Simulation summary

Crystal, Symmetry, Theory, Calculated band gap including spin-orbit coupling [eV]
Rb3Np2S7, Cmmm, r2SCAN+rVV10, 0.00
Ta2AuAl, I4/mmm, r²SCAN, 0.00
Hf5Te8, C2/m, HSE06, 0.00
FrInSn, P4/nmm, r²SCAN, 0.00
Y3IrGe3, C2/m, r²SCAN, 0.00
η-Ta2N3, Pnma, HSE06, 0.00
ZrPt2Cu2, C2/m, r²SCAN, 0.00
Pt3Cu4, Imm2, r²SCAN, 0.00
Pd5InAs, P4/mmm, HSE06, 0.00
Co5NiPt6, Immm, r²SCAN, 0.00
Ba3Rh2Bi4, C2/m, HSE06, 0.00
MgTiAuIn, P4mm, r²SCAN, 0.00
ordered Mg0.25Zn0.75CO3, R-3, HSE06, 5.98
V7Ir, I4/mmm, r²SCAN, 0.00
FeTaSe4, P2/m, r2SCAN+rVV10, 0.00
K4Pa3NbO12, Im-3m, HSE06, 4.53